Calculated properties

Crystal	Case	Method	Remark	Thermochemical threshold energy at 0 K [eV]
the gas-phase dissociative electron attachment e⁻ + Mg(OH)(acac) → Mg(OH) + acac⁻	acac: acetylacetonato	r2SCAN-D4//ωB97X-D3(BJ)	not checked against measurements	2.33
gas-phase dissociative ionization e⁻ + ScEt2(OH) → ScEt2 + OH⁺ + 2 e⁻	-	CCSD(T)//ωB97X-D3(BJ)	not checked against measurements	18.79
gas-phase dissociative ionization e⁻ + Ir(CO)(PMe3) → Ir(PMe3)⁺ + CO + 2 e⁻	-	CCSD(T)//ωB97X-D3(BJ)	not checked against measurements	9.03
the gas-phase dissociative ionization e⁻ + Nb(iPr)F4 → NbF4⁺ + iPr + 2 e⁻	-	r2SCAN-D4//ωB97X-D3(BJ)	not checked against measurements	10.08
gas-phase dissociative electron attachment e⁻ + PH(NEtMe)2 → P(NEtMe)2 + H⁻	-	ωB97M-V//ωB97X-D3(BJ)	not checked against measurements	2.48
the gas-phase dissociative ionization e⁻ + Co(CO)2(NO)(NMe3) → Co(CO)(NO)(NMe3) + CO⁺ + 2 e⁻	-	r2SCAN-D4//ωB97X-D3(BJ)	not checked against measurements	15.54
the gas-phase ion-pair formation e⁻ + ZrCpF2 → ZrCpF⁺ + F⁻ + e⁻	-	CCSD(T)//ωB97X-D3(BJ)	not checked against measurements	9.53
gas-phase dissociative ionization e⁻ + CoCp(PMe3) → CoCp⁺ + PMe3 + 2 e⁻	-	B2GP-PLYP-D3(BJ)//ωB97X-D3(BJ)	not checked against measurements	9.21
gas-phase dissociative ionization e⁻ + SeMePh → SePh + CH3⁺ + 2 e⁻	-	r2SCAN-D4//ωB97X-D3(BJ)	not checked against measurements	12.46
gas-phase dissociative electron attachment e⁻ + MgCp(OSiMe3) → Mg(OSiMe3)⁻ + Cp	-	r2SCAN-D4//ωB97X-D3(BJ)	not checked against measurements	2.13
gas-phase dissociative ionization e⁻ + CoFCl(tmeda) → CoF(tmeda)⁺ + Cl + 2 e⁻	tmeda: tetramethylethylenediamine	ωB97M-V//ωB97X-D3(BJ)	not checked against measurements	9.84
the gas-phase dissociative ionization e⁻ + PCl2(hmds) → PCl2⁺ + hmds + 2 e⁻	hmds: bis(trimethylsilyl)amido	ωB97M-V//ωB97X-D3(BJ)	not checked against measurements	12.21
gas-phase dissociative electron attachment e⁻ + YCl2(NEtMe) → YCl(NEtMe)⁻ + Cl	-	CCSD(T)//ωB97X-D3(BJ)	not checked against measurements	4.17
gas-phase dissociative ionization e⁻ + MgCp(SiMe3) → MgCp + SiMe3⁺ + 2 e⁻	-	B2GP-PLYP-D3(BJ)//ωB97X-D3(BJ)	not checked against measurements	8.61
the gas-phase dissociative electron attachment e⁻ + GaCl2(hmds) → GaCl2⁻ + hmds	hmds: bis(trimethylsilyl)amido	r2SCAN-D4//ωB97X-D3(BJ)	not checked against measurements	0.75
the gas-phase dissociative electron attachment e⁻ + NbF4(OiPr) → NbF3(OiPr) + F⁻	-	r2SCAN-D4//ωB97X-D3(BJ)	not checked against measurements	2.30